Computed values

Within r²SCAN+rVV10, a surface O atom (bonded to H and Al, and to Al of the adsorbate; 0.5 Å below the adsorbate-free surface's top heavy atom) beside the adsorbed product of the step O-H* + AlMe3 → O-AlMe2* + CH4 on amorphous Al2O3 with 7.2 OH per nm² (coverage 0.90 per nm²) (remark: one small patch, and a learned potential made the glass; the surface is metastable, as it has a lower form; the product may have lower forms) is found to have a bond distance R(O–H) of 0.96 Å, a bond distance R(O–Al) of 1.90 Å and an oxygen–aluminum bond distance to the adsorbate of 1.81 Å.